Simulation summary

The ligand transfer F* + Al(CH3)2(OCH3) → OCH3* + AlF(CH3)2, which hands OCH3 to a top Zn atom (originally bonded to 4 F and 1 O) on fluorinated wurtzite ZnO(10-10), with 11.9 F per nm² (1.34 nm² cell) was studied in r²SCAN+rVV10 (remark: this method missed its lab check on barriers; a higher saddle may lie on the way; a lower path may exist; the surface is metastable, as it has a lower form), where its activation barrier relative to the adsorbed state equals 1.39 eV and its transition-state energy vs. reactants at infinite separation equals -1.09 eV.

The reaction O-GeH3* + NH3 → O-GeH2(NH2)* + H2 (co-reactant's ligand exchange; following O-H* + Ge2H6 → O-GeH3* + GeH4; the grafted Ge is bonded to one O of the surface; GeH3 = germyl) on OH-terminated α-cristobalite SiO2(101) with 4.9 OH nm⁻² as single silanols (1.63 nm² supercell) was studied in HSE06-D3(BJ)//r²SCAN+rVV10 (remark: r2SCAN+rVV10 missed its lab check on barriers), where its energy barrier relative to the adsorbed reactants equals 1.79 eV, its relative energy of the TS (separated reactants = 0) equals 1.08 eV and its backward activation energy from the adsorbed product complex equals 1.46 eV.

Within r²SCAN+rVV10, the reaction SiCl4(g) → SiCl3* + Cl* (dissociative adsorption) at the two atoms of one dimer (bare Ge and bare Ge) on otherwise Cl-terminated Ge(001)-(2×1) (2.56 nm² surface cell) (remark: this method missed its lab check on barriers) is found to have an activation barrier relative to the adsorbed state of 0.88 eV, a saddle-point energy relative to the separated reactants of 0.26 eV, a reverse activation energy of 1.59 eV and a ΔE‡_overall, largest rise from any state to a subsequent one of 0.88 eV.

Within rev-vdW-DF2//r²SCAN+rVV10, the ligand transfer O* + CF4 → O-CF3* + F*, which hands F to a top Sn atom (originally bonded to 5 O) on pristine rutile SnO2(110) (1.29 nm² surface cell) (remark: not checked against measurements; sensitive to the slab's thickness) is found to have an activation barrier relative to the adsorbed state of 1.79 eV, a transition-state energy vs. reactants at infinite separation of 1.51 eV, a reverse activation energy of 3.17 eV and a max_(i<j) (E_j − E_i) along the reaction path of 1.79 eV.

The etch step (*Ge)(*Si)GeCl2 + H(g) → (*Si)GeHCl2 + *Ge• (H• breaking the Ge-Ge back bond; once the site has reacted with 1 Cl2) on chlorine-passivated Si0.5Ge0.5(100)-2×1 surface with a single Cl bonded to every dimer atom (at a site with one Ge that starts bonded to Cl at 2.18, Cl at 2.27, Si at 2.44 and Ge at 2.52 Å, whose 2.52 Å bond breaks, 1.22 nm² cell) was studied in HSE06-D3(BJ)//r²SCAN+rVV10 (remark: this method missed its lab check on barriers; includes the strain of a crowded layer; its electronic state is in doubt; one random arrangement of the alloy; other bonds change too; semilocal DFT tends to lower or remove radicals' barriers; the saddle may be that of another motion), where its ΔE‡ from an intermediate equals 0.28 eV, its relative TS energy (separated reactants = 0) equals 0.09 eV, its reverse activation energy equals 1.86 eV and its effective activation energy E_a,eff (greatest rise from any state to any later state) equals 0.28 eV.

The reaction C2H4(g) → C2H4* (addition to dangling bonds; one C atom bonds to each site) at two top atoms that face each other across a trough (bare C and bare C) on (110) surface of diamond covered with hydrogen except at the reaction site (1.07 nm² surface cell) was studied in rev-vdW-DF2//r²SCAN+rVV10 (remark: r2SCAN+rVV10 missed its lab check on barriers), where its activation barrier relative to the adsorbed state equals 0.32 eV, its saddle-point energy relative to the separated reactants equals 0.18 eV, its reverse activation energy equals 3.80 eV and its ΔE‡_overall, largest rise from any state to a subsequent one equals 0.32 eV.

The reaction O-H* + AlMe3 → O-AlMe2* + CH4 (first ligand exchange) on OH- and H-covered GaAs(110), each outermost Ga bearing one OH and each outermost As one H (1.35 nm² surface cell) was studied in ωB97M-V//r²SCAN+rVV10 (remark: r2SCAN+rVV10 missed its lab check on barriers), where its activation barrier relative to the adsorbed state equals 0.91 eV, its saddle-point energy relative to the separated reactants equals -0.65 eV and its backward barrier from the adsorbed products equals 2.22 eV.

The etch step SF4(g) → F (on 1 Al) + SF3 (on 1 O) (SF4 breaking its S-F bond) on pristine α-Al2O3(1-102) (1.22 nm² surface cell) was studied in r²SCAN+rVV10 (remark: not checked against measurements; no saddle was found), where its reaction barrier relative to the initial structure of the pathway equals 0.00 eV.

Within r²SCAN+rVV10, the reaction AsH3(g) → AsH2* + H* (dissociative adsorption; AsH2 goes to the In atom and H to the Sb atom) at two bonded surface atoms (bare In and bare Sb) on clean InSb(110) (1.80 nm² cell) (remark: this method missed its lab check on barriers) is found to have an activation barrier relative to the adsorbed state of 1.20 eV, a saddle-point energy relative to the separated reactants of 0.66 eV and a reverse activation energy of 0.82 eV.

Within r²SCAN+rVV10, the reaction N-H* + Y(MeCp)3 → N-Y(MeCp)2* + MeCpH (first ligand exchange) on β-Si3N4(0001) with 6.0 NH2 and 6.0 NH per nm² (1.50 nm² cell) (remark: this method missed its lab check on barriers) is found to have an energy barrier relative to the adsorbed reactants of 1.73 eV, a relative energy of the TS (separated reactants = 0) of 0.62 eV, a backward activation energy from the adsorbed product complex of 0.69 eV and a maximum rise in energy from any state to a later one on the full reaction and desorption profile of 1.73 eV.

The ligand transfer F* + Al(NMe2)3 → NMe2* + AlF(NMe2)2, which hands NMe2 to a top La atom (originally bonded to 9 F) on LaF3(0001) facet (1.33 nm² surface cell) was studied in rev-vdW-DF2//r²SCAN+rVV10 (remark: r2SCAN+rVV10 missed its lab check on barriers; a lower path may exist; no saddle was found; the barrier may be largely the molecule's release from another site), where its activation barrier relative to the adsorbed state equals 2.44 eV and its effective activation energy E_a,eff (largest uphill climb from any state to a later one, desorption included) equals 2.44 eV.

The reaction O-GaEt2* + H2O → O-GaEt(OH)* + C2H6 (co-reactant's ligand exchange; following O-H* + GaEt3 → O-GaEt2* + C2H6; the grafted Ga is bonded to one O and one OH of the surface) on hydroxylated monoclinic HfO2(-111), with 2.3 terminal OH and 2.3 bridging OH per nm² (1.31 nm² cell) was studied in rev-vdW-DF2//r²SCAN+rVV10 (remark: r2SCAN+rVV10 missed its lab check on barriers; a higher saddle may lie on the way; the barrier may be largely the molecule's release from another site; the saddle covers only a later part of the step), where its activation barrier relative to the adsorbed state equals 1.25 eV and its saddle-point energy relative to the separated reactants equals 0.00 eV.

Within rev-vdW-DF2//r²SCAN+rVV10, the etch step *TaF + *F → TaF2(g) (the Ta is an adatom, and takes F from the terrace) on Ta(110) with 3.3×10¹⁴ F/cm² on its terrace (1.23 nm² surface cell) (remark: not checked against measurements; a higher saddle may lie on the way; its electronic state is in doubt) is found to have a forward activation energy of 0.53 eV and a backward barrier from the adsorbed product state of 0.46 eV.

Within PBE0-D3(BJ) on r²SCAN+rVV10 geometries, the reaction B-N + CH3OH → B-OCH3 + H-N of one molecule with one B-N bond in amorphous SiBCN network in which 8% of the atoms are hydrogen (simulation cell Si28B24N54C8H10) (bond with min. E_TS among those tested) (remark: barely checked against measurements; the glass is a bond-switching model; this glass's gap and easiest reactions may be those of defects; probably about 0.2 eV too low, to judge by coupled cluster on molecules; the molecule may have easier ways to react; the attacked bond doesn't fully break) is found to have an activation energy relative to the molecule's lowest-energy state next to the bond of 0.01 eV.

Within ωB97M-V//r²SCAN+rVV10, the reaction GeH4(g) → GeH3* + H* (dissociative adsorption; GeH3 goes to the Ga atom and H to the Sb atom) at two bonded surface atoms (bare Ga and bare Sb) on clean GaSb(110) (1.58 nm² cell) (remark: r2SCAN+rVV10 missed its lab check on barriers) is found to have an activation barrier relative to the adsorbed state of 1.31 eV, a saddle-point energy relative to the separated reactants of 0.93 eV, a reverse activation energy of 1.02 eV and a ΔE‡_overall, largest rise from any state to a subsequent one of 1.31 eV.

Within r²SCAN+rVV10, the reaction Si(OEt)4 → Si(OEt)3* + OEt* (dissociative adsorption) on clean Si(100) with a buckled-dimer p(2×2) reconstruction (1.18 nm² supercell) (remark: this method missed its lab check on barriers) is found to have an energy barrier relative to the adsorbed reactants of 0.45 eV, a relative energy of the TS (separated reactants = 0) of -1.23 eV, a reverse activation energy of 1.50 eV and an effective activation barrier E_eff (maximum height of any state above any preceding state) of 0.45 eV.

The reaction N2H4(g) → NH2* + NH2* (dissociative adsorption; NH2 goes to the Al adatom and NH2 to the N rest atom) at an adatom and the nearest rest atom (bare Al and bare N) on clean AlN(000-1)-(2×2) with Al adatoms (1.00 nm² surface cell) was studied in rev-vdW-DF2//r²SCAN+rVV10 (remark: r2SCAN+rVV10 missed its lab check on barriers), where its activation barrier relative to the adsorbed state equals 1.08 eV, its saddle-point energy relative to the separated reactants equals -0.94 eV and its reverse activation energy equals 2.09 eV.

Within HSE06-D3(BJ)//r²SCAN+rVV10, the reaction In(CH3)2* → InCH3* + CH3* (decomposition of an adsorbed fragment; the group's CH3 moves to a surface In atom that is three or more bonds from its site, and its In atom bonds to a surface N atom that is two bonds from its site) at two bonded surface atoms (In-H and N-In(CH3)2) on otherwise clean InN(10-10) surface (1.61 nm² surface cell) (remark: r2SCAN+rVV10 missed its lab check on barriers; the surface rearranged as it relaxed) is found to have an E_a from the start of the path of 0.19 eV and a reverse activation energy of 0.33 eV.

The etch step (*NH)(*O)SiF2 + HCl(g) → (*O)SiClF2···*NH2 (HCl adding across the Si-N back bond; once the site has reacted with 1 HF) on amorphous Si2N2O with 1.7 NH2, 3.4 OH and 3.4 NH per nm² (at the Si that starts bonded to F at 1.58, F at 1.60, O at 1.62 and N at 1.68 Å, 1.18 nm² cell) was studied in rev-vdW-DF2//r²SCAN+rVV10 (remark: r2SCAN+rVV10 missed its lab check on barriers; a higher saddle may lie on the way; a proton is already shared or passed in the adsorbed state; its edge-sharing tetrahedra may be unusually reactive; one patch of a glass that a learned potential made; one site of one small amorphous model; other bonds change too; the saddle covers only a later part of the step; the surface is metastable, as it has a lower form), where its activation barrier relative to the adsorbed reactants equals 0.73 eV.

Within rev-vdW-DF2 on r²SCAN+rVV10 geometries, the reaction Al-O + H2O → Al-OH + H-O of one molecule with one Al-O bond in glassy LaAlO3 (bond with min. E_TS among those tested) (remark: barely checked against measurements; a learned potential made the glass; probably about 0.2 eV too low, to judge by coupled cluster on molecules; the search is unsure in glasses with a metal; the molecule may have easier ways to react; the attacked bond doesn't fully break; includes the molecule's move from another atom, where it may react more easily) is found to have an activation energy relative to the molecule's lowest-energy state next to the bond of 0.04 eV.

Within HSE06-D3(BJ)//r²SCAN+rVV10, the reaction O-H* + SiH3(NiPr2) → O-SiH3* + HNiPr2 (first ligand exchange) on β-Ga2O3(010) carrying OH groups at 5.8 per nm² terminal and 5.8 per nm² bridging (1.37 nm² supercell) (remark: r2SCAN+rVV10 missed its lab check on barriers; other bonds change too) is found to have an energy barrier relative to the adsorbed reactants of 0.44 eV, a relative energy of the TS (separated reactants = 0) of -0.38 eV, a backward activation energy from the adsorbed product complex of 0.86 eV and a maximum rise in energy from any state to a later one on the full reaction and desorption profile of 0.53 eV.

Within HSE06-D3(BJ)//r²SCAN+rVV10, the reaction OH* + H2O2 → OOH* + H2O (surface group's replacement) on OH-functionalized amorphous InGaZnO4 (6.9 groups/nm²) (1.16 nm² supercell) (remark: not checked against measurements; a higher saddle may lie on the way; one patch of a glass that a learned potential made) is found to have an energy barrier relative to the adsorbed reactants of 0.75 eV, a relative energy of the TS (separated reactants = 0) of -0.35 eV, a backward activation energy from the adsorbed product complex of 0.35 eV and a maximum rise in energy from any state to a later one on the full reaction and desorption profile of 1.13 eV.

Within RPBE//r²SCAN+rVV10, the reaction SiH3* → SiH2* + H* (further dissociation; following SiH4 → SiH3* + H*; the grafted Si is bonded to one Al of the surface) on clean Al(111) (1.10 nm² surface cell) (remark: not checked against measurements) is found to have an activation energy barrier (E_a) of 0.45 eV.

Within r²SCAN+rVV10, the reaction SiH4(g) → SiH3* + H* (dissociative adsorption; SiH3 goes to the As atom and H to the In atom) at a threefold atom at the trench's edge and the dimer atom that it bears (bare In and bare As) on clean InAs(001) beta2(2x4) (2.96 nm² surface cell) (remark: this method missed its lab check on barriers) is found to have an activation barrier relative to the adsorbed state of 1.22 eV, a saddle-point energy relative to the separated reactants of 0.86 eV, a reverse activation energy of 1.30 eV and a ΔE‡_overall, largest rise from any state to a subsequent one of 1.22 eV.

Within r²SCAN+rVV10, the reaction O-H* + Si2Cl6 → O-Si(SiCl3)Cl2* + HCl (first ligand exchange; SiCl3 = trichlorosilyl) on hydroxylated (111) surface of bixbyite-type In2O3, bearing 3.4 bridging OH groups per square nanometre (1.78 nm² surface cell) (remark: this method missed its lab check on barriers; a more strongly bound state lies off this path; other bonds change too) is found to have an activation barrier relative to the adsorbed state of 0.49 eV.

Within r²SCAN+rVV10, the ligand transfer F* + CCl4 → Cl* + CFCl3, which hands Cl to the added Al atom (originally bonded to 5 F) on α-AlF3(01-12) plus one AlF3 unit (1.92 nm² surface cell) (remark: this method missed its lab check on barriers; a higher saddle may lie on the way; the barrier may be largely the molecule's release from another site; the products lie above the transition state) is found to have an activation barrier relative to the adsorbed state of 1.31 eV and a transition-state energy vs. reactants at infinite separation of 0.58 eV.

Within rev-vdW-DF2 on r²SCAN+rVV10 geometries, the reaction Ge-S + NH3 → Ge-NH2 + H-S of one molecule with one Ge-S bond in glassy GeS2 (site selected for a low-lying product state, Ge–S distance 2.42 Å, first shell of 2 S for the attacked Ge and 2 Ge for the leaving S, Ge–S–Ge = 89°) (remark: barely checked against measurements; a learned potential made the glass; probably about 0.2 eV too low, to judge by coupled cluster on molecules; the highest of 2 saddles) is found to have an activation energy relative to the molecule's lowest-energy state next to the bond of 0.92 eV.

Within PBE0-D3(BJ) on r²SCAN+rVV10 geometries, the reaction Si-O + H2S → Si-SH + H-O of one molecule with one Si-O bond in amorphous SiO2 with one OH group to six Si (modelled as Si36O75H6) (at the bond with the lowest transition state found) (remark: barely checked against measurements; the glass is a bond-switching model; probably about 0.2 eV too low, to judge by coupled cluster on molecules) is found to have an activation energy relative to the molecule's lowest-energy state next to the bond of 1.38 eV.

Within ωB97M-V//r²SCAN+rVV10, the reaction OH* + NH3 → NH2* + H2O (surface group's replacement) on anatase TiO2(001) with a terminal hydroxyl coverage of 4.7 OH/nm² (1.28 nm² surface cell) (remark: not checked against measurements; a barrierless path may exist; the barrier may be largely the molecule's release from another site) is found to have an activation barrier relative to the adsorbed state of 1.18 eV, a saddle-point energy relative to the separated reactants of 0.34 eV, a backward barrier from the adsorbed products of 0.21 eV and a maximum uphill energy along the full pathway through desorption, from any state to any later one of 1.57 eV.